Calculated properties

At the r²SCAN level, a Ga atom (bonded to 4 O; 3.73 Å from the defect) at an O vacancy holding one H (charge -1; as H on metal; the missing O was bonded to 2 In and 1 Ga; nearest metals In at 1.9 Å, In at 2.5 Å, Ga at 3.1 Å, Ga at 3.7 Å and Ga at 3.8 Å) in InGaZnO4 in the amorphous phase (remark: such values missed their lab check; a learned potential made the glass; it may ionize in a larger cell; metals trap two of the electrons, and in HSE06 such forms are almost never as stable as charge +1) shows a ⁷¹Ga C_Q of -13.2 MHz and an electric field gradient asymmetry parameter of 0.82.

According to r²SCAN, a Ga atom (bonded to 4 O; 2.51 Å from the defect) at an O vacancy holding one H (charge +1; as H on metal; the missing O was bonded to 2 Ga and 1 Zn; nearest metals Ga at 1.8 Å, Zn at 2.0 Å, Ga at 2.5 Å, Zn at 3.1 Å and Ga at 3.3 Å) in amorphous Ga-Zn-O with Ga:Zn = 2:1 (remark: such values missed their lab check; a learned potential made the glass) has a ⁷¹Ga C_Q of 42.3 MHz and an electric field gradient asymmetry parameter of 0.59.

At the r²SCAN level, a Ga atom (bonded to 4 O; 3.72 Å from the defect) at an O vacancy holding one H (charge -1; as H on metal; the missing O was bonded to 1 In and 2 Zn; nearest metals Zn at 1.9 Å, Zn at 2.3 Å, Zn at 2.9 Å, In at 2.9 Å and Zn at 3.3 Å) in amorphous In-Ga-Zn oxide (In:Ga:Zn = 1:1:2) (remark: such values missed their lab check; a learned potential made the glass; it may ionize in a larger cell; metals trap two of the electrons, and in HSE06 such forms are almost never as stable as charge +1; includes a lasting rearrangement of the glass) shows a ⁷¹Ga C_Q of 15.4 MHz and an electric field gradient asymmetry parameter of 0.39.

At the HSE06 on r²SCAN geometries level, a Ga atom (bonded to 4 O at 1.82 to 1.85 Å) in amorphous In-Ga-Zn oxide (In:Ga:Zn = 1:3:2) (defect-free, quenched sample 2) (remark: such values missed their lab check; a learned potential made the glass) shows a ⁷¹Ga C_Q of -12.8 MHz.